Computed values

r2SCAN predicts that LaMn4Al8 (I4/mmm) has a magnetization M of 0.0 μB/atom.
r2SCAN predicts that BiPbF$_5$ (P1, No. 1) has a number of electrons in occupied 6p states per Bi atom of 1.0, a centre of gravity of the occupied Bi 6p states with respect to the top of the valence band of -3.99 eV, a number of electrons in occupied 2p states per F atom of 5.6 and a centre of gravity of the occupied F 2p states with respect to the top of the valence band of -2.61 eV.
r2SCAN gives Cm$_2$Cl$_5$ (C2/c, No. 15) an E$_{hull}$ of 35 meV atom⁻¹, a crystal binding energy relative to isolated atoms of 4.40 eV atom⁻¹, a density of 6.32 g/cm³, a total moment μ$_{tot}$ of 13 μB per formula unit and a formation energy E$_f$ calculated with spin–orbit coupling (SOC) of -2.346 eV atom⁻¹.
r²SCAN+rVV10 predicts that GdAgNa$_2$Br$_6$ (C2, No. 5) has an E$_{hull}$ of 21 meV atom⁻¹, a crystal binding energy relative to isolated atoms of 3.50 eV atom⁻¹ and a density of 4.44 g/cm³.
r2SCAN predicts that Sn$_3$Mg$_2$Y (Cmmm, No. 65) has a stiffness matrix element C$_{11}$ of 73.3 GPa, a stiffness matrix element C$_{12}$ of 51.7 GPa, a stiffness matrix element C$_{13}$ of 42.9 GPa, a stiffness matrix element C$_{22}$ of 71.6 GPa, a stiffness matrix element C$_{23}$ of 40.8 GPa and a stiffness matrix element C$_{33}$ of 102 GPa.
r2SCAN gives Pd$_8$Ge (I4/mmm, No. 139) a stiffness matrix element C$_{11}$ of 263 GPa, a stiffness matrix element C$_{12}$ of 119 GPa, a stiffness matrix element C$_{13}$ of 171 GPa, a stiffness matrix element C$_{33}$ of 202 GPa, a stiffness matrix element C$_{44}$ of 59.3 GPa and a stiffness matrix element C$_{66}$ of 5.3 GPa.
r2SCAN predicts that NdAgP4O12 (P21/c) has a ΔE$_f$ of -2.4 eV atom⁻¹.
r2SCAN predicts that Ti4C2SbS (P-6m2) has a number of electrons in occupied 3d states per Ti atom of 2.9, an E$_F$-referenced center of mass of the occupied Ti 3d partial DOS of -2.91 eV, a number of electrons in occupied 2p states per C atom of 3.4, an E$_F$-referenced center of mass of the occupied C 2p partial DOS of -3.67 eV, a number of electrons in occupied 5s states per Sb atom of 1.6 and an E$_F$-referenced center of mass of the occupied Sb 5s partial DOS of -10.18 eV.
r2SCAN gives Sr$_2$Si$_2$O$_5$(OH)$_2$·H$_2$O (Fdd2, No. 43) an average partial charge on strontium by Bader partitioning of 1.68 e, an average partial charge on hydrogen by Bader partitioning of 0.64 e, an average partial charge on silicon by Bader partitioning of 3.31 e and an average partial charge on oxygen by Bader partitioning of -1.57 e.
r²SCAN+U shifted to the HSE06 gap predicts that WFeRa$_2$O$_6$ (I4/mmm, No. 139) has a refractive index at 589 nm (E ⊥ c) of 2.32 and a refractive index along the c axis at 589 nm of 2.27.
r2SCAN gives Au$_4$CuMg$_2$ (I4/mmm, No. 139) an absolute value of the nuclear quadrupole coupling constant of copper of 12.1 MHz and a highest nuclear quadrupole resonance frequency of copper of 6.07 MHz.
r2SCAN predicts that La4AgGeN (Cmcm) has a ρλ product along the least favorable axis of 378 ×10⁻¹⁶ Ω m².
r²SCAN+U predicts that InCeBaBr$_6$ (P$\bar{3}$1c, No. 163) has an absolute value of the nuclear quadrupole coupling constant of indium of 22.8 MHz, a highest nuclear quadrupole resonance frequency of indium of 3.80 MHz, an EFG V$_{zz}$ (Br) of -7.89 ×10²¹ V/m², a Br-site field-gradient asymmetry parameter of 0.80, an absolute value of the nuclear quadrupole coupling constant of bromine of 58.9 MHz and a highest nuclear quadrupole resonance frequency of bromine of 32.4 MHz.
r²SCAN+rVV10 predicts that InTlGeSe$_3$ (P2$_1$/m, No. 11) has an average volume per atom of 27 Å³/atom.
r2SCAN predicts that InZn$_2$Pd (P6$_3$/mmc, No. 194) has an imaginary part of the interband dielectric function at 3 eV of 12 and an imaginary part of the interband dielectric function at 5 eV of 5.4.
r2SCAN gives Pt$_3$PdTi$_2$ (Cmmm, No. 65) a shortest Ti–Pt distance of 2.72 Å and a shortest Pd–Pt distance of 2.76 Å.
r²SCAN+U gives Ta$_3$PuTl$_2$O$_{12}$ (R$\bar{3}$m, No. 166) a size of the spin moment per plutonium atom with spin-orbit interaction included of 1.14 μ_B.
r2SCAN gives TiMn$_2$Tl$_2$S$_6$ (C2/m, No. 12) a calculated electronic band gap of 0.0 eV.
r2SCAN gives Al$_2$AuPdBa (P4/nmm, No. 129) a number of electrons in occupied 5p states per Ba atom of 5.9, an E$_F$-referenced center of mass of the occupied Ba 5p partial DOS of -13.36 eV, a number of electrons in occupied 4d states per Pd atom of 9.4, an E$_F$-referenced center of mass of the occupied Pd 4d partial DOS of -3.46 eV, a number of electrons in occupied 5d states per Au atom of 9.6 and an E$_F$-referenced center of mass of the occupied Au 5d partial DOS of -5.13 eV.
r2SCAN predicts that Y4Ti2Nb2O15 (Imm2) has an average Bader volume per Y atom of 11.9 Å^3, an average Bader volume per Ti atom of 7.0 Å^3, an average Bader volume per Nb atom of 8.8 Å^3 and an average Bader volume per O atom of 12.4 Å^3.
r²SCAN+rVV10 predicts that cesium hexachloropalladate(IV) (Fm$\bar{3}$m, No. 225) has an electron DOS effective mass of 1.8 m0, a 300 K effective density of conduction-band states N$_C$ of 6.2e+19 cm⁻³, a ΔE to next CB of 0.58 eV, a m$_h$* of 2.6 m0, a valence band DOS mass of 9.1 m0 and a N$_v$ at 300 K of 6.8e+20 cm⁻³.
r2SCAN predicts that Cs2RbScF6 (Fm-3m) has an EFG V$_{zz}$ (Cs) of 0.00 ×10²¹ V/m², an EFG V$_{zz}$ (Rb) of 0.00 ×10²¹ V/m², an EFG V$_{zz}$ (Sc) of 0.00 ×10²¹ V/m², an EFG V$_{zz}$ (F) of 1.26 ×10²¹ V/m² and a F-site field-gradient asymmetry parameter of 0.00.
r²SCAN+rVV10 gives Sn$_2$Cs$_2$O$_3$ (Pnma, No. 62) an E$_{hull}$ of 0.0 meV atom⁻¹, a crystal binding energy relative to isolated atoms of 4.06 eV atom⁻¹, a density of 4.99 g/cm³ and a formation energy E$_f$ calculated with spin–orbit coupling (SOC) of -1.626 eV atom⁻¹. Measurements on it find a density of 4.84 g/cm³ (orthorhombic).
r2SCAN predicts that Pt$_2$Sr (Fd$\bar{3}$m, No. 227) has a plasma frequency ω$_p$ of 4.44 eV, a √⟨v_F²⟩ of 4.66 ×10⁵ m/s and a resistivity–mean free path product (ρλ) of 12.8 ×10⁻¹⁶ Ω m².
r²SCAN+rVV10 predicts that C$_4$H$_{12}$Cl$_4$FeN (Pma2, No. 28) has a shortest H–C distance of 1.09 Å, a shortest N–C distance of 1.49 Å and a shortest Fe–Cl distance of 2.19 Å.
HSE06 gives Ta$_3$In$_2$Cl$_9$ (C2/m, No. 12) a calculated minimum direct band gap of 1.82 eV, a calculated E$_g$^SOC of 1.55 eV and a calculated minimum direct band gap with spin-orbit coupling of 1.71 eV.
r2SCAN predicts that Al$_3$AgSc$_2$ (Fmmm, No. 69) has a ΔE$_f$ of -0.4 eV atom⁻¹.
r2SCAN predicts that Al$_6$Ag$_3$Ni (Pnnm, No. 58) has an average partial charge on nickel by Bader partitioning of -2.88 e, an average partial charge on silver by Bader partitioning of -1.15 e and an average partial charge on aluminum by Bader partitioning of 1.05 e.
r²SCAN+rVV10 predicts that YTm$_2$Tl$_3$S$_6$ (C2/m, No. 12) has an electron DOS effective mass of 1.9 m0, a 300 K effective density of conduction-band states N$_C$ of 6.7e+19 cm⁻³, a ΔE to next CB of 0.28 eV, a m$_h$* of 0.36 m0, a valence band DOS mass of 0.42 m0 and a N$_v$ at 300 K of 6.7e+18 cm⁻³.
r²SCAN+SOC gives Ca$_4$PS$_2$Cl (I4/mmm, No. 139) a valence-band spin-splitting energy of 0.00 meV, a valence-band spin-splitting constant of 0.00 eV Å, a spin splitting Δ$_{CB}$ of 0.00 meV and a conduction band spin splitting parameter α$_c$ of 0.00 eV Å.
r²SCAN+rVV10 predicts that Ga$_2$Rb$_2$Se$_3$ (C2/m, No. 12) has a ΔE$_f$ of -1.1 eV atom⁻¹.
r2SCAN gives InPtRuSc (F$\bar{4}$3m, No. 216) a N(E$_F$) of 0.14 per eV per atom.